Calculated properties

Compound & Space group & System & Functional & Remark & Result \\
\hline
Sr2P & R-3m & (11-20) surface, 11.1 Å film & HSE06 & - & workfunction 2.53 eV \\
PtSe & #225 & - & r²SCAN & - & K$_0$ 145 GPa \\
Y6PAs5 & C2/m & Ba substituting for Y (site 1 of 2), 1 in 18 & OFR2 & doubtful: it includes the strain energy of another functional's geometry & energy of substitution 2.37 eV \\
Hg2Zn3Se4Te & R3m & (010) surface, 8.4 Å film & r²SCAN+D4 & - & calculated energy gap 1.35 eV \\
AgRuLa$_2$C & #123 & La$_{\mathrm{i}}$ (q = 0) center, supercell size: 30 atoms, reference: pure elements & vdW-DF-C09 & doubtful: it includes the strain energy of another functional's geometry & formation energy E$_f$ 3.57 eV \\
NiRhP (100) surface & #129 & thickness t = 5.2 Å & PBEsol & - & surface energy σ 2.05 J/m^2 \\
ordered In$_{0.2}$Ga$_{0.8}$As$_{0.6}$Sb$_{0.4}$ & #160 & - & r²SCAN & - & calculated energy gap 0.00 eV \\
MgCaSrPSb & #9 & Ca$_{\mathrm{Sr}}$ (q = 0) center, periodic cell with 30 atoms & r²SCAN & - & mean radial shift ⟨Δr⟩ of the defect's first neighbours (negative if inward) -0.044 Å; greatest distance moved by any host atom 0.093 Å \\